CoNiCu3 (Imm2) was studied in DFT (PBEsol), where its mean density of states in a window of roughly ±0.2 eV centred on E<sub>F</sub> equals 0.759 states/eV per atom, its spin polarisation in the vicinity of the Fermi level equals -54.49 % and its largest atomic spin magnetic moment equals 1.607 μB.